Calculated properties

We ran HSE06 (partly with r²SCAN force constants) + T-matrix on Sb(Si) in β-Si₃N₄ (charge +1) (remark: not checked against measurements; the defect's scattering is probably a little low; a weak resonance can come from the cell's size; this method makes the pure crystal's conductivity far too high) and found that its phonon-scattering resonance frequency f_res is 4.5 THz. When S(O) in GaInZnO₄ [R3m] (ordered model, (1 Ga + 3 Zn)-coordinated O site, neutral) is calculated with r²SCAN + T-matrix (remark: not checked against measurements; the real, disordered material conducts heat much less well), the phonon-scattering resonance frequency f_res is 2.5 THz. We ran HSE06 (partly with r²SCAN force constants) + T-matrix on Nᵢ in cubic diamond (C) (neutral, 1 unpaired electron) (remark: not checked against measurements; leaves out scattering by the defect's spin or reorientation; from a small supercell, whose images affect the defect strongly) and found that its phonon-scattering resonance frequency f_res is 11 THz. When Y(Si) in 3C-SiC [F4̄3m] (charge -1) is calculated with HSE06 (partly with r²SCAN force constants) + T-matrix (remark: not checked against measurements; the defect's scattering is probably a little low; a weak resonance can come from the cell's size; from a small supercell, whose images affect the defect strongly), the phonon-scattering resonance frequency f_res is 4.1 THz. When Ti(In) in zincblende InAs (charge +1) is calculated with HSE06 (partly with r²SCAN force constants) + T-matrix (remark: not checked against measurements; the defect's scattering is probably a little low; a weak resonance can come from the cell's size), the phonon-scattering resonance frequency f_res is 2.5 THz. When F on Si's site in diamond cubic Si [Fd-3m] (neutral, 1 unpaired electron, F relaxed off the site, like an interstitial beside a vacancy) is calculated with PBEsol (partly with r²SCAN force constants) + T-matrix (remark: not checked against measurements; leaves out scattering by the defect's spin or reorientation; rough, as its spin state depends on the k-points; rough, as an atom is too loosely held to be harmonic), the phonon-scattering resonance frequency f_res is 1.7 THz. When Cuᵢ in BN [F4̄3m] (charge -1) is calculated with r²SCAN + T-matrix (remark: not checked against measurements; the defect's scattering is probably a little low; a weak resonance can come from the cell's size), the phonon-scattering resonance frequency f_res is 5.4 THz. When Sb(Al) in wurtzite AlN [P6₃mc] (charge +2) is calculated with PBEsol (partly with r²SCAN force constants) + T-matrix (remark: not checked against measurements; the defect's scattering is probably a little low; a weak resonance can come from the cell's size), the phonon-scattering resonance frequency f_res is 4.0 THz. We ran r²SCAN + T-matrix on an erbium atom occupying a tin lattice site in tetragonal rutile SnO2 (charge -1) (remark: not checked against measurements; the defect's scattering is probably a little low; a weak resonance can come from the cell's size) and found that its phonon-scattering resonance frequency f_res is 2.1 THz. We ran PBEsol (partly with r²SCAN force constants) + T-matrix on Fe(Ge) in zincblende Ge₀.₅Si₀.₅ (ordered model, charge -1, 1 unpaired electron) (remark: not checked against measurements; leaves out scattering by the defect's spin or reorientation; rough, as its electronic state depends on the k-points; the real, disordered material conducts heat much less well) and found that its phonon-scattering resonance frequency f_res is 1.4 THz. We ran PBEsol (partly with r²SCAN force constants) + T-matrix on Bi(P) in cubic InP [F4̄3m] (neutral) (remark: not checked against measurements) and found that its phonon-scattering resonance frequency f_res is 1.1 THz. When Zr on Mg's site in MgO [Fm-3m] (charge +2) is calculated with r²SCAN + T-matrix (remark: not checked against measurements; the defect's scattering is probably a little low; a weak resonance can come from the cell's size), the phonon-scattering resonance frequency f_res is 5.1 THz.